DFT results

[r2SCAN+U] Magnéli phase Ti₇O₁₃ (remark: the magnetic order is undecided): net magnetic moment μ = 0.05 μ_B/atom
[r2SCAN+rVV10] Mg₂HoS₃ in No. 164: energy width ΔE of the transparent range above the lowest plasmon resonance = 0.15 eV, bandwidth of hyperbolic dispersion = 1.05 eV, C* = 14, lightness L* = 43, a* = 13, yellowness (b*) = -4